single carbon atom on a suspended single-layer 1H-WS₂ membrane with one sulfur atom missing from its upper side; transition-state theory on rev-vdW-DF2 on r2SCAN+rVV10 geometries (remark: not checked against measurements; bonds of the sheet break open; only between two bound sites, not for getting free; rough, by a factor of ten or more; no tunnelling); log10 of the rate of crossing the barrier through the sheet in s⁻¹ (from where it lands from above, 25 °C) -72.1; log10 of the rate of crossing the barrier through the sheet in s⁻¹ (from where it lands from above, 400 °C) -24.6
pristine molybdenum (110) substrate, C atom (bonded to 2 H, C and Zn, and to Mo of the surface) of intact adsorbed ZnEt2, adsorption density 0.89 nm⁻²; PBEsol ΔSCF on r2SCAN+rVV10 geometries (remark: its lab check passed, but had no case like this; at best metastable, as a reacted form is lower); C 1s core-level binding energy (CLBE, Fermi-level reference, aligned to one measured peak) 283.90 eV
N₂O on the 2×1 reconstructed Ge(100) surface terminated by one H per dimer atom, molecular adsorption, coverage 0.78 nm⁻²; r2SCAN+rVV10; distortion energy of the surface on adsorption 0.00 eV; adsorbate strain energy (distortion/interaction analysis) 0.00 eV; ΔE_int of the deformed adsorbate and slab -0.19 eV; change in nonlocal dispersion energy on adsorption -0.13 eV; change in zero-point energy upon adsorption 0.01 eV; highest-frequency harmonic mode of the adsorbate 2337 cm^-1
gas-phase dissociative electron attachment e⁻ + CH2Ph → C7H6⁻ (SMILES [CH]c1ccccc1) + H, parent molecule: benzyl radical; CCSD(T)//ωB97X-D3(BJ) (remark: not checked against measurements); thermodynamic energy threshold E_thr at 0 K 3.52 eV